Computed values

Compound; Space group; Functional; Result
orthorhombic bismuth manganese tin selenide BiMnSn2Se5; Cmc2_1; r²SCAN+rVV10; "elastic constant (C11) 51.3 GPa; elastic constant (C12) 11.3 GPa; elastic constant (C13) 22.1 GPa; elastic constant (C22) 41.2 GPa; elastic constant (C23) 13.8 GPa; elastic constant (C33) 28.0 GPa"
Mg3Mn5O4(BO3)4; P1; r²SCAN+U; "elastic constant (C44) 87.7 GPa; elastic constant (C55) 43.7 GPa; elastic constant (C66) 45.3 GPa; elastic constant (C14) 1.3 GPa; elastic constant (C15) -12.3 GPa; elastic constant (C16) 0.0 GPa"
monoclinic SnSc6Ge2Se3; C2/m; r2SCAN meta-GGA; "elastic constant (C44) 64.5 GPa; elastic constant (C55) 39.4 GPa; elastic constant (C66) 36.8 GPa; elastic constant (C15) 9.4 GPa; elastic constant (C25) -5.1 GPa; elastic constant (C35) -10.6 GPa"
Ta2V3Ge; P63/mmc; r2SCAN meta-GGA; "elastic constant (C11) 266 GPa; elastic constant (C12) 143 GPa; elastic constant (C13) 155 GPa; elastic constant (C33) 376 GPa; elastic constant (C44) 71.8 GPa"